With r2SCAN meta-GGA, we obtain for SrCaS₂O₈ in R3̄, No. 148 an elastic tensor component C13 of 42.81 GPa, an elastic tensor component C33 of 72.76 GPa, an elastic tensor component C44 of 42.20 GPa, a Poisson's ratio from the Hill-averaged bulk and shear moduli of 0.292, a speed of sound (longitudinal, polycrystalline) of 5.336 km s⁻¹ and a polycrystalline transverse sound velocity of 2.889 km s⁻¹.